Task: estimate the AM05 result for Ni4Mn3Cu (Fmm2) (remark: doubtful: it includes the strain energy of another functional's geometry).
Answer: ΔH_mix relative to NiCu (Pmmn) and NiMn (Pmmn) 150.2 meV per atom

Q: What does r2SCAN+rVV10 give for Ni4MnCu3 (Fmm2) (remark: doubtful: it includes the strain energy of another functional's geometry)?
A: The ΔH_mix relative to NiCu (Pmmn) and NiMn (Pmmn) is -124.1 meV per atom.

Task: estimate the AM05 result for monoclinic Ni2MnCu (C2/c) (remark: not the ground state; doubtful: it includes the strain energy of another functional's geometry).
Answer: ΔH_mix relative to NiCu (Pmmn) and NiMn (Pmmn) 69.12 meV per atom